rhombohedral Ni3(O2)4 (R-3) by r²SCAN → gain of a non-collinear order over the lowest collinear one 5.2 meV per magnetic atom, gain of a non-collinear order with the crystal held 5.2 meV per magnetic atom, gain of a non-coplanar order over the lowest flat or collinear one 0.0 meV per magnetic atom, gain of the lowest order found, collinear or not, over the try's own 5.2 meV per magnetic atom, angle between the nearest spins that lie on no one line 120 °, net moment per magnetic atom with spins free to turn 0.00 μB
hexagonal DyMnO3 (P63cm) by r²SCAN → gain of a non-collinear order over the lowest collinear one 5.6 meV per magnetic atom, gain of a non-collinear order with the crystal held 5.6 meV per magnetic atom, gain of a non-coplanar order over the lowest flat or collinear one 0.0 meV per magnetic atom, gain of the lowest order found, collinear or not, over the try's own 5.6 meV per magnetic atom, angle between the nearest spins that lie on no one line 120 °, lead of the lowest order, collinear or not, over parallel spins 46 meV per magnetic atom
rhombohedral Cu2TcCl6 (R-3) by r2SCAN+rVV10 → gain of a non-collinear order over the lowest collinear one 0.6 meV per magnetic atom, gain of a non-collinear order with the crystal held 0.9 meV per magnetic atom, gain of a non-coplanar order over the lowest flat or collinear one 0.0 meV per magnetic atom, gain of the lowest order found, collinear or not, over the try's own 0.6 meV per magnetic atom, angle between the nearest spins that lie on no one line 120 °, net moment per magnetic atom with spins free to turn 0.00 μB